Calculated properties

Crystal; Symmetry; System; Method; E_surf [J/m²]
CsSbP2O8; P-3, #147; (10-11) slab, top layer half a plane of Cs, then O; r2SCAN meta-GGA; 0.54
GaCo4Fe3; P4/mmm, #123; (101) slab, top layer half a plane of Fe, then 2 Co; r2SCAN meta-GGA; 2.95
ZnPt2LaSi; P4/nmm, #129; (112) slab, top layer Si, then Pt; r2SCAN meta-GGA; 1.08
CsCl-type BiTh; -; (100) slab, top layer half a plane of Bi, then Th; r2SCAN+rVV10; 1.18
A15 Mo3Si; Pm-3n; (211) surface, ending in Mo over MoSi; r2SCAN meta-GGA; 2.82
ZrHoSb; I4/mmm, #139; (101) slab, top layer half a plane of Zr, then Ho; r2SCAN+rVV10; 1.71
ScBiSe3; P21/m, #11; (001) slab, top layer Se, then Bi; r2SCAN+rVV10; 0.42
chalcopyrite SnMgAs2; I-42d, #122; (110) slab, top layer SnMgAs2, then SnMgAs2; r2SCAN+rVV10; 0.77
V3TiO8; Cm, #8; (010) slab, top layer V3TiO8, then V3TiO8; r2SCAN meta-GGA; 0.79
Sn3Zr5P; P63/mcm, #193; (10-11) slab, top layer half a plane of Zr2P, then ZrSn; r2SCAN meta-GGA; 1.62
ordered In0.5Ga0.5N; Pmc21, #26; (010) slab, top layer InN, then Ga; r2SCAN meta-GGA; 1.64
BaSe; Pm-3m, #221; (110) slab, top layer BaSe, then BaSe; r2SCAN+rVV10; 0.63
Ho2ZnS2O14Te2; P-1, #2; (001) slab, top layer half a plane of Zn, then O; r2SCAN meta-GGA; 0.61
HfZrO4; P4/nbm; (111) surface, ending in O over 2 O; r2SCAN meta-GGA; 1.22
IrLi2Si3; P63/mmc, #194; (10-10) slab, top layer Li2Si, then 2 Si; r2SCAN meta-GGA; 1.02
In3AgP2Se2; P-4m2, #115; (001) slab, top layer half a plane of Ag, then Se; r2SCAN+rVV10; 0.33